First-principles data

At the RPBE level, C (interstitial) at a grain boundary in NiAl (CsCl prototype, asymmetric Σ75, (3 4̄ 0)/(2 1̄1 10), 52.2°) (MLIP stability rank 56/108 (rank 1 most stable), solute coverage 0.81 atoms/nm²) (remark: not checked against measurements) shows a segregation energy ΔE_seg from the energetically preferred site in bulk NiAl (negative = attractive) of -0.71 eV.